r2SCAN+D3(BJ)-ATM run on CsScS₂O₈ (P3̄m1) (remark: without LO-TO splitting) finished: highest phonon wavenumber at q = 0 (without LO–TO splitting) = 1293 1/cm